Computed values

Compound	System	Functional	⁶⁹Ga quadrupole coupling constant [MHz]	Site spin magnetisation (Voronoi-cell integration) [electrons]
hexagonal GaN	Be–B complex (Be_{Ga}–B_{Ga}), charge 0, spin 1/2, about Cs symmetry, nucleus: Ga with 4 N at 1.94 to 2.00 Å, 2.81 Å from the atom with the most spin	r²SCAN on HSE06 geometries	-7.46	-0.003